Calculated properties

[HSE06 hybrid DFT] cubic diamond (C), substitutional gold dopant, charge +2, spin 1/2, about C3v symmetry, nucleus: Au with 7 C at 1.89 to 2.54 Å, part of the defect, 1.89 Å from the atom with the most spin (remark: transition-metal guests' couplings missed their lab check; the orbital term is left out, and may be large): isotropic ¹⁹⁷Au hyperfine coupling a = -40.0 MHz, axial ¹⁹⁷Au hyperfine coupling b (A∥ = a + 2b) = 39.3 MHz
[r2SCAN on HSE06 geometries] 3C-SiC [F-43m], Au on Si's site, 3C polytype, charge -1, spin 1, about C3v symmetry, nucleus: Au with 4 C at 2.11 to 2.14 Å, part of the defect and with the most spin (remark: transition-metal guests' couplings missed their lab check; the ground state is unsure; the orbital term is left out, and may be large): isotropic ¹⁹⁷Au hyperfine coupling a = -60.4 MHz, axial ¹⁹⁷Au hyperfine coupling b (A∥ = a + 2b) = -10.2 MHz
[DD-PBE0 on HSE06 geometries] bixbyite In2O3 [Ia-3, cubic], gold atom occupying an indium lattice site, charge +1, spin 1/2, on the In site with 6 O at a mean 2.18 Å, about Ci symmetry, nucleus: Au with 6 O at 2.03 to 2.27 Å, part of the defect and with the most spin (remark: transition-metal guests' couplings missed their lab check; this charge is never the stable one; the orbital term is left out, and may be large): isotropic ¹⁹⁷Au hyperfine coupling a = -41.5 MHz, axial ¹⁹⁷Au hyperfine coupling b (A∥ = a + 2b) = 16.6 MHz
[DD-PBE0 on HSE06 geometries] diamond cubic Si [Fd-3m], Au on Si's site next to interstitial Li, charge +1, spin 3/2, about C3v symmetry, nucleus: Au with 4 Si at 2.42 to 2.47 Å and 1 Li at 2.47 Å, part of the defect and with the most spin (remark: transition-metal guests' couplings missed their lab check; the ground state is unsure; the orbital term is left out, and may be large): isotropic ¹⁹⁷Au hyperfine coupling a = -19.3 MHz, axial ¹⁹⁷Au hyperfine coupling b (A∥ = a + 2b) = 0.25 MHz